Calculated properties

amorphous In-Ga-Zn oxide (In:Ga:Zn = 5:1:3), O atom (neighbours Zn at 1.94 Å (which has 4 O), In at 2.16 Å (6 O), In at 2.17 Å (6 O), In at 2.23 Å (6 O)), defect-free, quenched sample 4 by LAK ΔSCF on r2SCAN geometries (remark: not checked against measurements; a learned potential made the glass) -> ΔE_B(O 1s) with respect to the pristine-film O average 0.07 eV
clean Si(100)-p(2×2) with buckled dimers, C atom (bonded to H, 2 C and Mg; one of 4 alike) of intact adsorbed MgCp2, θ = 0.85 nm⁻² by r2SCAN on r2SCAN+rVV10 geometries (remark: partly dissociated, with a bond stretched by over 18%; less sure, as electrons probably drifted into a level that the hole pulls down) -> net Bader charge of the core-ionized carbon atom, core-hole charge included -1.30 e, ΔN_Bader of the adsorbate (core-hole state minus ground state, overestimates charge transfer) 0.34
Al(CH3CH(CH2)CH3)2(acac) on Al/Ir-terminated IrAl(110), acac: acetylacetonate by optB88-vdW//rev-vdW-DF2 (remark: the same calculation in rev-vdW-DF2 missed its lab check on binding energies) -> G_ads (harmonic), 10 Pa, 200 °C -0.30 eV, G_ads (harmonic), 10 Pa, 300 °C 0.07 eV, G_ads (harmonic), 10 Pa, 400 °C 0.43 eV
bcc Mo(110) / FeB-type TiSi(010) junction, layers listed bottom to top, 14:3 commensurate supercell, up to 1.6% strain, close-packed directions misaligned by 1° between successive crystals by r2SCAN + Landauer transport (remark: this method missed its lab check on sharp joins of pure metals; an idealized interface; it has moments that may be an artifact; a lower structure may exist) -> area-specific resistance 5.09 fΩ m², mean electron reflection probability for incidence from the lower Mo 88.7 %, mean backscattering probability for electrons from the upper TiSi 46.5 %, Landauer conductance per unit cross-sectional area 0.1328 ×10¹⁵ S/m²
dissociation of adsorbed IrCl(CO) into adsorbed Ir(CO) and Cl on Ir(111) by optB88-vdW//rev-vdW-DF2 (remark: this method puts whole depositions too far uphill) -> ΔE_rxn (species adsorbed separately) 0.49 eV
β-Ga2O3 (C2/m) with 2.78% S occupancy of the O sublattice (N_S = 1.6×10²¹ cm⁻³), periodic array of neutral dopants, site beside 3 Ga (1 of them tetrahedral), at the undoped r2SCAN lattice, no spin-orbit coupling by HSE06 on r2SCAN geometries (remark: not checked against measurements; the valence band edge is ill-defined) -> theoretical mean energy of the S p level in the gap (above the valence band edge) 0.55 eV, theoretical bottom of the S p level in the gap (above the valence band edge) 0.33 eV, theoretical top of the S p level in the gap (above the valence band edge) 0.67 eV, in-gap S p-level filling 100 %, share on S of the S p level in the gap 37 %
amorphous In-Ga-Zn oxide (In:Ga:Zn = 3:1:2), Ga atom (bonded to 5 O; 3.29 Å from the defect) at an O vacancy holding one H (charge -1; as H on metal; the missing O was bonded to 3 In and 1 Zn; nearest metals In at 1.7 Å, In at 2.1 Å, In at 2.5 Å, In at 2.7 Å and Zn at 3.7 Å) by HSE06 on r2SCAN geometries (remark: such values missed their lab check; a learned potential made the glass; it may ionize in a larger cell; metals trap two of the electrons, and in HSE06 such forms are almost never as stable as charge +1) -> C_Q (e²qQ/h) of ⁷¹Ga 11.1 MHz
reaction Ti(N(CH3)2)3Cp(g) + Si2Cl6(g) + 4 H2(g) → TiSi2(s) + 3 CH3NCH2(g) + 5/2 C2H4(g) + 6 HCl(g) by rev-vdW-DF2 (remark: this method missed its lab check, putting depositions too far uphill) -> reaction energy (electronic) 8.51 eV, thermodynamic driving force as ΔG of reaction at 200 °C, each gas at 1 bar 3.94 eV, thermodynamic driving force as ΔG of reaction at 300 °C, each gas at 1 bar 3.04 eV, thermodynamic driving force as ΔG of reaction at 400 °C, each gas at 1 bar 2.15 eV
adsorbed CH2CHOH on Mo(110) by rev-vdW-DF2 -> oxygen–hydrogen bond length in the adsorbate 0.98 angstrom
gaseous Hf(OEt), name: ethoxohafnium by ωB97X-D3(BJ) -> net Hirshfeld charge on the Hf atom 0.17 e, q_Hirshfeld(OEt) -0.17 e, Hirshfeld spin density on Hf 0.99, ethoxy group spin population (Hirshfeld) 0.00
the transition state of the gas-phase reaction Si(CH3)2(N(CH3)2)2 + SiH3NHSiH3 → Si(CH3)2(N(CH3)2)(N(SiH3)2) + HN(CH3)2, singlet path; second reactant: a molecular model of an imide bridge; surface modeled: silicon nitride by ωB97X-D3(BJ) -> d(H–N) of the forming bond 1.03 angstrom, H–N Mayer bond order (forming bond) 0.89
H loss from cyclic C(CHCH3)CCCHCH* to cyclic C(CHCH2)CCCHCH* and adsorbed H on Si-terminated NiSi2(111) by r2SCAN+rVV10//rev-vdW-DF2 (remark: the same calculation in rev-vdW-DF2 missed its lab check) -> E_TS − E_IS, with the adsorbed reactant as initial state 1.21 eV
TiF4 adsorbed on α-quartz SiO2(0001) with 9.7 geminal silanols per nm², coverage 0.70 per nm², intact by r2SCAN+rVV10 -> substrate deformation energy E_def,sub 0.79 eV, deformation energy of the adsorbate 0.90 eV, ΔE_int of the deformed adsorbate and slab -2.61 eV, nonlocal correlation contribution to the adsorption energy (dispersion) -0.26 eV, change in zero-point energy upon adsorption 0.03 eV, largest harmonic wavenumber of the adsorbed species 751 cm-1
clean NiSi(010) (Pnma setting, b the shortest axis), Br atom (bonded to Si of the surface) of adsorbed atomic Br, θ = 0.89 nm⁻² by PBEsol ΔSCF on r2SCAN+rVV10 geometries (remark: not checked against measurements; the thin slab distorts; the surface is metastable, as it has a lower form) -> ΔBE(Br 3d5/2) vs. Br bonded to H in HBr(g) (adsorbate-free surface work function Φ added) -3.76 eV
GaN(10-10), with one F on each top Ga and one H on each top N by HSE06//r2SCAN+rVV10 (remark: a thin slab's edges, which may be those of its other face) -> E_V relative to E_vac -8.67 eV, energy of the bottom of the conduction band, with the vacuum level as zero -4.81 eV
amorphous Al2O3 film surface with an areal OH density of 7.2/nm², reaction O-[C4H12NSi]* + WF6 → O-WF5* + [C4H12NSi]F at a full inhibitor layer of bis(dimethylamino)dimethylsilane (bound by SiMe2(NMe2)2 + H* → SiC4H12N* + C2H7N; 1.8 per nm²), less one molecule per cell,, supercell area of 1.11 nm² by r2SCAN+rVV10 (remark: not checked against measurements; one patch of a glass that a learned potential made; other bonds change too; the slab has a lower form) -> reaction energy to the adsorbed products, relative to the separated reactants -1.33 eV, ΔE, separated reactants → separated products -0.58 eV